Simulation summary

At the DFT (PBEsol) level, InN$_{5}$Sc$_{2}$Y$_{2}$ (R3m, rhombohedral) (uniaxial strain ∥ [0001]: -2.25%) shows a cell parameter a of 3.331 Å, a c lattice constant of 39.12 Å, a density of 5.998 g/cm3, an average nearest-neighbor distance ⟨d$_{NN}$⟩ of 2.304 Å, a minimum distance from Y to its nearest neighbors of 2.348 Å and a maximum first-shell Y–neighbour separation r$_{max}$ of 2.391 Å.
According to DFT (PBE), CoNi3Si8 (Pmmm) (+1% biaxial strain in the (001) plane) has a cell parameter a of 3.868 Å, a lattice parameter b of 5.454 Å, a c lattice constant of 7.600 Å, a density of 4.761 g/cm3, an average nearest-neighbor distance ⟨d$_{NN}$⟩ of 2.334 Å and a minimum distance from Co to its nearest neighbors of 2.317 Å.